* tetragonal ZnAgNiTa in P4mm, 8 GPa: r²SCAN density of states within about 0.2 eV of the Fermi energy 0.669 states/eV per atom
* tetragonal NiPtSi in I-4m2: GGA-PBEsol density of states within about 0.2 eV of the Fermi energy 0.502 states/eV per atom, Fermi-surface average of vF 5.712 10⁵ m/s
* rhombohedral Cu4Pt in R-3m, +1.5% equibiaxial strain in (0001): LDA (VWN) density of states within about 0.2 eV of the Fermi energy 0.348 states/eV per atom
* trigonal Sn3SiC2 in P3m1, 8 GPa: DFT-LDA density of states within about 0.2 eV of the Fermi energy 0.297 states/eV per atom